{"formula": "elementary step Al(C₂H₅)₃* + TiF₄* → Al(C₂H₅)₃F* + TiF₃* on the Al-terminated (110) surface of γ-TiAl", "xc": "harmonic transition-state theory on rev-vdW-DF2", "remark": "this method missed its lab check on barriers; a lower minimum than the products' lies just after the saddle; only an estimate, as no saddle converged", "log10 of the backward rate constant in site⁻¹ s⁻¹ at 300 °C and unit coverages": 8.9}